First-principles data

Al₃Li (Pm3̄m), 0.2 atomic percent excess lithium | RPBE + transition-state theory with r2SCAN vibrations (remark: the same calculation in r2SCAN missed its lab check on diffusion in compounds; a lower path may exist) | Ea of the formula-unit net-transport diffusivity (not tracer) at 300 °C: 1.63 eV | log10 of the mass-transport (not tracer) diffusion coefficient of whole formula units in cm²/s at 100 °C: -22.3 | log10 of the mass-transport (not tracer) diffusion coefficient of whole formula units in cm²/s at 300 °C: -14.9 | log10 of the mass-transport (not tracer) diffusion coefficient of whole formula units in cm²/s at 400 °C: -12.7
Al₃Ti (titanium trialuminide) (I4/mmm), tetragonal D0_22, Ti excess of 0.2 at.% | PBEsol + transition-state theory with r2SCAN vibrations (remark: the same calculation in r2SCAN missed its lab check on diffusion in compounds; a lower path may exist) | local Arrhenius slope −kB ∂ln D/∂(1/T) at 300 °C for net-transport, non-tracer D of whole formula units along c: 3.51 eV | log10 of the mass-transport (not tracer) diffusion coefficient of whole formula units in cm²/s at 100 °C along the c axis: -49.2 | log10 of the mass-transport (not tracer) diffusion coefficient of whole formula units in cm²/s at 300 °C along the c axis: -32.6 | log10 of the mass-transport (not tracer) diffusion coefficient of whole formula units in cm²/s at 400 °C along the c axis: -28.0
Pd₂Al₃ (P3̄m1), 0.2 atomic percent excess aluminum | PBEsol + transition-state theory with r2SCAN vibrations (remark: the same calculation in r2SCAN missed its lab check on diffusion in compounds; a lower path may exist) | local Arrhenius slope −kB ∂ln D/∂(1/T) at 300 °C for net-transport, non-tracer D of whole formula units within the basal plane: 2.91 eV | common logarithm of the basal-plane net-transport diffusivity (not the tracer value) of whole formula units in cm²/s at 100 °C: -35.0 | common logarithm of the basal-plane net-transport diffusivity (not the tracer value) of whole formula units in cm²/s at 300 °C: -22.9 | common logarithm of the basal-plane net-transport diffusivity (not the tracer value) of whole formula units in cm²/s at 400 °C: -19.1
ZrSi₂ (zirconium disilicide) (Cmcm), exactly stoichiometric | r2SCAN + transition-state theory with r2SCAN vibrations (remark: this method missed its lab check on diffusion in compounds; a lower path may exist) | local Arrhenius slope −kB ∂ln D/∂(1/T) at 300 °C for net-transport, non-tracer D of whole formula units along b: 6.89 eV | base-10 logarithm of the formula-unit diffusion coefficient for net, non-tracer transport along [010], in cm²/s, at 100 °C: -91.0 | base-10 logarithm of the formula-unit diffusion coefficient for net, non-tracer transport along [010], in cm²/s, at 300 °C: -58.5 | base-10 logarithm of the formula-unit diffusion coefficient for net, non-tracer transport along [010], in cm²/s, at 400 °C: -49.5 | Arrhenius prefactor for net mass transport of formula units along [010], non-tracer diffusivity: 100 cm²/s | b-axis activation volume for net diffusive transport of whole formula units (not tracer diffusion): 1.03 atomic volumes
Cu₃Al (Pmmn), stoichiometric compound, cell setting with a < b | RPBE + transition-state theory with r2SCAN vibrations (remark: the same calculation in r2SCAN missed its lab check on diffusion in compounds; leaves out a mechanism that could be faster; a lower path may exist) | activation energy for net-transport (non-tracer) diffusion of whole formula units along the a axis at 300 °C: 1.87 eV | log10 of the mass-transport (not tracer) diffusion coefficient of whole formula units in cm²/s at 100 °C along the a axis: -26.2 | log10 of the mass-transport (not tracer) diffusion coefficient of whole formula units in cm²/s at 300 °C along the a axis: -17.4 | log10 of the mass-transport (not tracer) diffusion coefficient of whole formula units in cm²/s at 400 °C along the a axis: -14.9
Mo₃Si (trimolybdenum silicide) (Pm3̄n), exactly stoichiometric | RPBE + transition-state theory with r2SCAN vibrations (remark: the same calculation in r2SCAN missed its lab check on diffusion in compounds; a lower path may exist) | Ea of the formula-unit net-transport diffusivity (not tracer) at 300 °C: 4.88 eV | log10 of the mass-transport (not tracer) diffusion coefficient of whole formula units in cm²/s at 100 °C: -64.7 | log10 of the mass-transport (not tracer) diffusion coefficient of whole formula units in cm²/s at 300 °C: -41.7 | log10 of the mass-transport (not tracer) diffusion coefficient of whole formula units in cm²/s at 400 °C: -35.3
Ru₂Si (Pnma), 0.2 atomic percent excess silicon | RPBE + transition-state theory with r2SCAN vibrations (remark: the same calculation in r2SCAN missed its lab check on diffusion in compounds; a lower path may exist) | local Arrhenius slope −kB ∂ln D/∂(1/T) at 300 °C for net-transport, non-tracer D of whole formula units along c: 2.69 eV | log10 of the mass-transport (not tracer) diffusion coefficient of whole formula units in cm²/s at 100 °C along the c axis: -38.8 | log10 of the mass-transport (not tracer) diffusion coefficient of whole formula units in cm²/s at 300 °C along the c axis: -26.2 | log10 of the mass-transport (not tracer) diffusion coefficient of whole formula units in cm²/s at 400 °C along the c axis: -22.6
Ni₅Al₃ (Cmmm), Al content 0.2 at.% above stoichiometry, b axis longer than a | PBEsol + transition-state theory with r2SCAN vibrations (remark: the same calculation in r2SCAN missed its lab check on diffusion in compounds; a lower path may exist) | local Arrhenius slope −kB ∂ln D/∂(1/T) at 300 °C for net-transport, non-tracer D of whole formula units along b: 3.04 eV | base-10 logarithm of the formula-unit diffusion coefficient for net, non-tracer transport along [010], in cm²/s, at 100 °C: -43.7 | base-10 logarithm of the formula-unit diffusion coefficient for net, non-tracer transport along [010], in cm²/s, at 300 °C: -29.4 | base-10 logarithm of the formula-unit diffusion coefficient for net, non-tracer transport along [010], in cm²/s, at 400 °C: -25.4
HfSi₂ (hafnium disilicide) (Cmcm), exactly stoichiometric | RPBE + transition-state theory with r2SCAN vibrations (remark: the same calculation in r2SCAN missed its lab check on diffusion in compounds; a lower path may exist) | local Arrhenius slope −kB ∂ln D/∂(1/T) at 300 °C for net-transport, non-tracer D of whole formula units along b: 5.65 eV | base-10 logarithm of the formula-unit diffusion coefficient for net, non-tracer transport along [010], in cm²/s, at 100 °C: -75.1 | base-10 logarithm of the formula-unit diffusion coefficient for net, non-tracer transport along [010], in cm²/s, at 300 °C: -48.5 | base-10 logarithm of the formula-unit diffusion coefficient for net, non-tracer transport along [010], in cm²/s, at 400 °C: -41.1
VSi₂ (vanadium disilicide) (P6₂22), 0.2 atomic percent excess vanadium | r2SCAN + transition-state theory with r2SCAN vibrations (remark: this method missed its lab check on diffusion in compounds; leaves out a mechanism that could be faster; a lower path may exist) | local Arrhenius slope −kB ∂ln D/∂(1/T) at 300 °C for net-transport, non-tracer D of whole formula units within the basal plane: 5.73 eV | common logarithm of the basal-plane net-transport diffusivity (not the tracer value) of whole formula units in cm²/s at 100 °C: -77.4 | common logarithm of the basal-plane net-transport diffusivity (not the tracer value) of whole formula units in cm²/s at 300 °C: -50.4 | common logarithm of the basal-plane net-transport diffusivity (not the tracer value) of whole formula units in cm²/s at 400 °C: -42.9 | frequency factor for net diffusion of entire formula units perpendicular to the c axis (not tracer diffusion): 0.9 cm²/s | basal-plane activation volume for net diffusive transport of whole formula units (not tracer diffusion): 0.69 atomic volumes
Pt₂Al₃ (P3̄m1), exactly stoichiometric | RPBE + transition-state theory with r2SCAN vibrations (remark: the same calculation in r2SCAN missed its lab check on diffusion in compounds; a lower path may exist) | local Arrhenius slope −kB ∂ln D/∂(1/T) at 300 °C for net-transport, non-tracer D of whole formula units along c: 4.16 eV | log10 of the mass-transport (not tracer) diffusion coefficient of whole formula units in cm²/s at 100 °C along the c axis: -55.3 | log10 of the mass-transport (not tracer) diffusion coefficient of whole formula units in cm²/s at 300 °C along the c axis: -35.7 | log10 of the mass-transport (not tracer) diffusion coefficient of whole formula units in cm²/s at 400 °C along the c axis: -30.2
Al3Ni (Pnma), stoichiometric crystal | RPBE + transition-state theory with r2SCAN vibrations (remark: the same calculation in r2SCAN missed its lab check on diffusion in compounds; leaves out a mechanism that could be faster; a lower path may exist) | activation energy for net-transport (non-tracer) diffusion of whole formula units along the a axis at 300 °C: 2.33 eV | log10 of the mass-transport (not tracer) diffusion coefficient of whole formula units in cm²/s at 100 °C along the a axis: -31.3 | log10 of the mass-transport (not tracer) diffusion coefficient of whole formula units in cm²/s at 300 °C along the a axis: -20.3 | log10 of the mass-transport (not tracer) diffusion coefficient of whole formula units in cm²/s at 400 °C along the a axis: -17.3
AuAl (P2₁/m), Al-rich by 0.2 at.%, β = 92° | r2SCAN + transition-state theory with r2SCAN vibrations (remark: this method missed its lab check on diffusion in compounds; a lower path may exist) | Arrhenius activation energy at 300 °C of the net-transport (not tracer) diffusivity of whole formula units (across (100)): 1.98 eV | log10 of the net-transport (not tracer) diffusivity of whole formula units in cm²/s at 100 °C (across (100)): -25.5 | log10 of the net-transport (not tracer) diffusivity of whole formula units in cm²/s at 300 °C (across (100)): -17.3 | log10 of the net-transport (not tracer) diffusivity of whole formula units in cm²/s at 400 °C (across (100)): -14.8 | D0 (net transport of whole f.u., ⊥ (100)): 1 cm²/s | activation volume of the net-transport (not tracer) diffusivity of whole formula units (across (100)): 0.80 atomic volumes
Rh₂Si (Pnma), 0.2 atomic percent excess silicon | RPBE + transition-state theory with r2SCAN vibrations (remark: the same calculation in r2SCAN missed its lab check on diffusion in compounds; a lower path may exist) | local Arrhenius slope −kB ∂ln D/∂(1/T) at 300 °C for net-transport, non-tracer D of whole formula units along b: 1.19 eV | base-10 logarithm of the formula-unit diffusion coefficient for net, non-tracer transport along [010], in cm²/s, at 100 °C: -22.2 | base-10 logarithm of the formula-unit diffusion coefficient for net, non-tracer transport along [010], in cm²/s, at 300 °C: -16.6 | base-10 logarithm of the formula-unit diffusion coefficient for net, non-tracer transport along [010], in cm²/s, at 400 °C: -15.0
ScSi (scandium monosilicide) (Cmcm), 0.2 atomic percent excess scandium | RPBE + transition-state theory with r2SCAN vibrations (remark: the same calculation in r2SCAN missed its lab check on diffusion in compounds; a lower path may exist) | local Arrhenius slope −kB ∂ln D/∂(1/T) at 300 °C for net-transport, non-tracer D of whole formula units along b: 4.12 eV | base-10 logarithm of the formula-unit diffusion coefficient for net, non-tracer transport along [010], in cm²/s, at 100 °C: -56.2 | base-10 logarithm of the formula-unit diffusion coefficient for net, non-tracer transport along [010], in cm²/s, at 300 °C: -36.8 | base-10 logarithm of the formula-unit diffusion coefficient for net, non-tracer transport along [010], in cm²/s, at 400 °C: -31.4
Zr₄Al₃ (P6/mmm), 0.2 atomic percent excess zirconium | r2SCAN + transition-state theory with r2SCAN vibrations (remark: this method missed its lab check on diffusion in compounds; leaves out a mechanism that could be faster; a lower path may exist) | local Arrhenius slope −kB ∂ln D/∂(1/T) at 300 °C for net-transport, non-tracer D of whole formula units along c: 6.34 eV | log10 of the mass-transport (not tracer) diffusion coefficient of whole formula units in cm²/s at 100 °C along the c axis: -81.3 | log10 of the mass-transport (not tracer) diffusion coefficient of whole formula units in cm²/s at 300 °C along the c axis: -51.4 | log10 of the mass-transport (not tracer) diffusion coefficient of whole formula units in cm²/s at 400 °C along the c axis: -43.1 | c-axis Arrhenius prefactor of the net-transport diffusivity of formula units, non-tracer: 20000 cm²/s | activation volume of the effective mass-transport diffusion coefficient of complete formula units, non-tracer, ∥ c: 0.51 atomic volumes
RhSi (rhodium silicide) (Pnma), 0.2 atomic percent excess rhodium | RPBE + transition-state theory with r2SCAN vibrations (remark: the same calculation in r2SCAN missed its lab check on diffusion in compounds; a lower path may exist) | activation energy for net-transport (non-tracer) diffusion of whole formula units along the a axis at 300 °C: 2.03 eV | log10 of the mass-transport (not tracer) diffusion coefficient of whole formula units in cm²/s at 100 °C along the a axis: -30.9 | log10 of the mass-transport (not tracer) diffusion coefficient of whole formula units in cm²/s at 300 °C along the a axis: -21.3 | log10 of the mass-transport (not tracer) diffusion coefficient of whole formula units in cm²/s at 400 °C along the a axis: -18.7
CaSi (Cmcm), 0.2 at.% excess Si | r2SCAN + transition-state theory with r2SCAN vibrations (remark: this method missed its lab check on diffusion in compounds; uses lower magnetic states in which it wasn't relaxed; a lower path may exist) | local Arrhenius slope −kB ∂ln D/∂(1/T) at 300 °C for net-transport, non-tracer D of whole formula units along c: 1.61 eV | log10 of the mass-transport (not tracer) diffusion coefficient of whole formula units in cm²/s at 100 °C along the c axis: -24.1 | log10 of the mass-transport (not tracer) diffusion coefficient of whole formula units in cm²/s at 300 °C along the c axis: -16.8 | log10 of the mass-transport (not tracer) diffusion coefficient of whole formula units in cm²/s at 400 °C along the c axis: -14.7 | c-axis Arrhenius prefactor of the net-transport diffusivity of formula units, non-tracer: 0.002 cm²/s | activation volume of the effective mass-transport diffusion coefficient of complete formula units, non-tracer, ∥ c: 0.80 atomic volumes
Ni2Al3 (P-3m1), 0.2 at.% excess Ni | r2SCAN + transition-state theory with r2SCAN vibrations (remark: this method missed its lab check on diffusion in compounds; leaves out a mechanism that could be faster; a lower path may exist) | local Arrhenius slope −kB ∂ln D/∂(1/T) at 300 °C for net-transport, non-tracer D of whole formula units along c: 3.81 eV | log10 of the mass-transport (not tracer) diffusion coefficient of whole formula units in cm²/s at 100 °C along the c axis: -53.0 | log10 of the mass-transport (not tracer) diffusion coefficient of whole formula units in cm²/s at 300 °C along the c axis: -34.2 | log10 of the mass-transport (not tracer) diffusion coefficient of whole formula units in cm²/s at 400 °C along the c axis: -29.3 | c-axis Arrhenius prefactor of the net-transport diffusivity of formula units, non-tracer: 0.2 cm²/s | activation volume of the effective mass-transport diffusion coefficient of complete formula units, non-tracer, ∥ c: 1.09 atomic volumes
Al₃Ta (tantalum trialuminide) (I4/mmm), tI8 (D0_22) structure, exact stoichiometry | PBEsol + transition-state theory with r2SCAN vibrations (remark: the same calculation in r2SCAN missed its lab check on diffusion in compounds; a lower path may exist) | local Arrhenius slope −kB ∂ln D/∂(1/T) at 300 °C for net-transport, non-tracer D of whole formula units along c: 4.39 eV | log10 of the mass-transport (not tracer) diffusion coefficient of whole formula units in cm²/s at 100 °C along the c axis: -58.6 | log10 of the mass-transport (not tracer) diffusion coefficient of whole formula units in cm²/s at 300 °C along the c axis: -37.9 | log10 of the mass-transport (not tracer) diffusion coefficient of whole formula units in cm²/s at 400 °C along the c axis: -32.2
Ta₂Si (ditantalum silicide) (I4/mcm), 0.2 atomic percent excess silicon | RPBE + transition-state theory with r2SCAN vibrations (remark: the same calculation in r2SCAN missed its lab check on diffusion in compounds; a lower path may exist) | local Arrhenius slope −kB ∂ln D/∂(1/T) at 300 °C for net-transport, non-tracer D of whole formula units within the basal plane: 4.48 eV | common logarithm of the basal-plane net-transport diffusivity (not the tracer value) of whole formula units in cm²/s at 100 °C: -65.4 | common logarithm of the basal-plane net-transport diffusivity (not the tracer value) of whole formula units in cm²/s at 300 °C: -44.3 | common logarithm of the basal-plane net-transport diffusivity (not the tracer value) of whole formula units in cm²/s at 400 °C: -38.5
Pt₂Si (diplatinum silicide) (I4/mmm), exactly stoichiometric | RPBE + transition-state theory with r2SCAN vibrations (remark: the same calculation in r2SCAN missed its lab check on diffusion in compounds; a lower path may exist) | local Arrhenius slope −kB ∂ln D/∂(1/T) at 300 °C for net-transport, non-tracer D of whole formula units along c: 3.34 eV | log10 of the mass-transport (not tracer) diffusion coefficient of whole formula units in cm²/s at 100 °C along the c axis: -45.3 | log10 of the mass-transport (not tracer) diffusion coefficient of whole formula units in cm²/s at 300 °C along the c axis: -29.6 | log10 of the mass-transport (not tracer) diffusion coefficient of whole formula units in cm²/s at 400 °C along the c axis: -25.2
OsSi (osmium monosilicide) (Pm3̄m), 0.2 atomic percent excess silicon | RPBE + transition-state theory with r2SCAN vibrations (remark: the same calculation in r2SCAN missed its lab check on diffusion in compounds; a lower path may exist) | Ea of the formula-unit net-transport diffusivity (not tracer) at 300 °C: 3.19 eV | log10 of the mass-transport (not tracer) diffusion coefficient of whole formula units in cm²/s at 100 °C: -50.9 | log10 of the mass-transport (not tracer) diffusion coefficient of whole formula units in cm²/s at 300 °C: -35.8 | log10 of the mass-transport (not tracer) diffusion coefficient of whole formula units in cm²/s at 400 °C: -31.6
Os₂Al₃ (I4/mmm), exactly stoichiometric | RPBE + transition-state theory with r2SCAN vibrations (remark: the same calculation in r2SCAN missed its lab check on diffusion in compounds; a lower path may exist; uses lower magnetic states in which it wasn't relaxed) | local Arrhenius slope −kB ∂ln D/∂(1/T) at 300 °C for net-transport, non-tracer D of whole formula units within the basal plane: 3.87 eV | common logarithm of the basal-plane net-transport diffusivity (not the tracer value) of whole formula units in cm²/s at 100 °C: -54.6 | common logarithm of the basal-plane net-transport diffusivity (not the tracer value) of whole formula units in cm²/s at 300 °C: -36.4 | common logarithm of the basal-plane net-transport diffusivity (not the tracer value) of whole formula units in cm²/s at 400 °C: -31.3